Simulation summary

monoclinic ordered ScInSe0.5S2.5 [Cm, monoclinic] / r²SCAN+D3(BJ) / cell volume per atom 23.9 Å^3/atom